DFT results

Tl₃Ba₂USe₆ [C2/m]; r²SCAN+rVV10; calculated band gap 1.3 eV
Sr8Mg3FeMo4O24 [C2/m]; r²SCAN+U; mean Bader charge (Sr) 1.64 e; mean Bader charge (Mg) 1.76 e; mean Bader charge (Fe) 1.59 e; mean Bader charge (Mo) 2.90 e; mean Bader charge (O) -1.32 e
Zr₄Ru₇Ge₆ [Im3̄m]; r2SCAN; bulk over shear modulus 1.75; longitudinal sound speed 6.19 km/s; transverse sound speed 3.53 km/s; mean sound speed 3.92 km/s; Debye temperature 465 K; minimum lattice thermal conductivity 1.2 W/(m K)
BaIrSb2 [Cmcm]; r²SCAN+rVV10; elastic constant (C11) 118 GPa; elastic constant (C12) 40.9 GPa; elastic constant (C13) 46.3 GPa; elastic constant (C22) 125 GPa; elastic constant (C23) 60.4 GPa; elastic constant (C33) 140 GPa
C₆H₄F₂ [P2₁/c]; r²SCAN+rVV10; mean electron effective mass 5.80 electron masses
CsSrVO₄ [P2₁/m]; r2SCAN; gap slope with pressure 0.3 meV/GPa; calculated gap slope with log volume -0.01 eV; calculated least direct gap slope with log volume -0.43 eV; hydrostatic bulk modulus 26.1 GPa
RaPdTeO₆ [P312]; r2SCAN; volume 16 Å³ per atom
LaYPt₄In₂ [P6̄m2]; r2SCAN; field gradient Vzz (In) 16.1 ×10²¹ V/m²; field gradient's asymmetry (In) 0.00; quadrupole coupling size (In) 301 MHz; highest NQR line (In) 50.1 MHz
tetragonal SrCrO₃ [P4/mmm]; r2SCAN; mean spins with what they induce (Cr) 1.87 μB
HfH₂Po [R3m]; r²SCAN shifted to the HSE06 gap + spin-orbit coupling; refractive index at 589 nm (across c) 3.15; refractive index at 589 nm (along c) 4.14
MgZn2O3 [Imm2]; r2SCAN; shear modulus 44.0 GPa; Young's modulus 120 GPa; Poisson ratio 0.36; density 4.76 g/cm³; hydrostatic bulk modulus 141 GPa; universal anisotropy index 2.2
CsBiSiS₄ [P2₁/c]; r²SCAN+rVV10; formation energy -1.0 eV per atom
CeCdTl [P63/mmc]; r2SCAN; formation energy -0.4 eV per atom
dittmarite-type KNiPO₄·H₂O; HSE06; calculated band gap 5.5 eV
Hg₂P₂Se₆ [C2/c]; r²SCAN+rVV10; electron mass (at 4° from a) 0.27 m_e; electron mass (along b) 0.52 m_e; electron mass (at 4° from the normal to the ab plane) 0.55 m_e
Ti₃Ta₂Mo [P1̄]; r2SCAN; field gradient Vzz (Mo) 2.44 ×10²¹ V/m²; field gradient's asymmetry (Mo) 0.16; quadrupole coupling size (Mo) 1.30 MHz; highest NQR line (Mo) 0.387 MHz
Ni2RhAl3 [P4/mmm]; r2SCAN; volume 12 Å³ per atom
TaNb₂Ir [P4₂/mmc]; r2SCAN; unscreened plasma energy of free electrons 4.06 eV; lowest plasmon 16.23 eV; plasmonic quality −ε1/ε2 at 633 nm 0.05; sunlight absorbed by an opaque piece 35 %; daylight through a 10 nm film 11 %; width of hyperbolic range 0.00 eV
LaIrSn₃ [I4mm]; r2SCAN; formation energy -0.6 eV per atom
CaMg₂Rh₂ [P4/mbm]; r2SCAN; bulk modulus 85 GPa
TaV2B [Cmcm]; r2SCAN; colour CIELAB (L*) 77; colour CIELAB (a*) 1; colour CIELAB (b*) 1; colour CIELAB (C*) 1
Rh₂VSn [I4/mmm]; r2SCAN; states at the Fermi level 0.37 per eV per atom
Zr₂In₉ [P3̄m1]; r2SCAN; reflectance (450 nm) 61 %; reflectance (550 nm) 65 %; reflectance (633 nm) 65 %; reflectance (650 nm) 65 %
Ni₂Pd₉Bi [P4/mmm]; r2SCAN; states at the Fermi level 0.88 per eV per atom